Simulation summary

Q: What does r2SCAN+U give for Fe$_4$SiO$_5$(PO$_4$)F (C2)?
A: The largest altermagnetic splitting is 0.31 eV, the mean altermagnetic splitting is 0.114 eV and the lead of the best altermagnetic order over the best other is 6.7 meV per magnetic atom.

Task: estimate the HSE06 result for LiAgF$_6$ (R$\bar{3}$).
Answer: theoretical least direct gap 3.42 eV

Task: estimate the r²SCAN result for KAuSb (P6$_3$/mmc).
Answer: formation energy -0.45 eV per atom

Q: What does PBE give for SrCa$_2$Bi$_2$ (P$\bar{3}$m1)?
A: The density is 5.03 g/cm³, the energy above competing phases is -23 meV/atom and the cohesive energy is 2.99 eV/atom.

Task: estimate the r²SCAN result for CaCo$_2$Si$_2$ (I4/mmm).
Answer: formation energy -0.55 eV per atom

Task: estimate the HSE06 result for RuGa3 (P42/mnm).
Answer: theoretical band gap 0.80 eV

Task: estimate the r2SCAN+rVV10 result for Sn$_5$Sb$_2$Te$_8$ (P$\bar{3}$m1).
Answer: density 6.37 g/cm³, energy above competing phases 13 meV/atom, cohesive energy 3.08 eV/atom and states at Fermi level 0.03 per eV per atom

Task: estimate the r2SCAN+rVV10 result for Y7As3Te3Cl6 (Cm).
Answer: net magnetic moment 0.00 μB per atom